Q: What does r²SCAN+rVV10 give for Pt(111) in contact with ZrO$_2$(110) (polar orthorhombic hafnia type) (remark: this method failed a lab check: a work of adhesion's change between two substrates)?
A: The reversible work per unit area to separate the interface into two free surfaces is 1.63 J m⁻², the metal–substrate work of adhesion W$_a$ (not exceeding 2σ_metal) is 1.63 J m⁻² and the Young's contact angle is 103 degrees.

Task: estimate the r²SCAN with HSE06 band edges result for Bi/AlSb(110) (remark: this method failed a lab check: a barrier's change between two contacts on one III–V crystal; this method failed a lab check: a barrier's change between two nitrides or other such compounds on Si or Ge).
Answer: n-type Schottky barrier height 1.04 eV and p-type Schottky barrier height 0.535 eV

Task: estimate the r²SCAN+rVV10 result for P63/mmc BN(0001) on Cmce Ba5Sb4(100).
Answer: work per unit area to separate the interface into two free surfaces 0.241 J m⁻², smallest cross-interface atomic separation 3.53 Å and interface dipole -0.618 eV

Task: estimate the r²SCAN+rVV10 result for Fm-3m Ag(111) on P63/mcm Sc5Ge3(0001).
Answer: work per unit area to separate the interface into two free surfaces 2.27 J m⁻², smallest cross-interface atomic separation 2.62 Å and contact potential 1.93 eV

Q: What does r²SCAN with HSE06's edges give for Ti5NbC3 (C2/m)?
A: The r2SCAN electron SBH in contact with GaN(10$\bar{1}$0) using band edges from HSE06 is 1.56 eV and the hole Schottky barrier at the interface with GaN(10$\bar{1}$0) from r2SCAN using HSE06 band edges is 1.64 eV.

Task: estimate the r²SCAN+rVV10 result for the BaAu$_2$P$_4$(001)/Ca$_3$Ti$_2$O$_7$(100) interface.
Answer: smallest cross-interface atomic separation 1.63 Å

Task: estimate the r²SCAN result for B$_3$InO$_6$ (No. 5).
Answer: W$_{adh}$ with Ag(001) (DFT, r²SCAN) 0.66 J m⁻², r²SCAN-calculated excess energy per unit area of the interface with Ag(001) 1.17 J m⁻² and wetting ratio W$_{ad}$/2γ with Ag(001) (r²SCAN) 0.33

Q: What does r²SCAN+rVV10 give for the Li(100)/Fe$_4$N(100) interface?
A: The work per unit area to separate the interface into two free surfaces is 2.14 J m⁻², the smallest cross-interface atomic separation is 2.63 Å and the contact potential is -1.09 eV.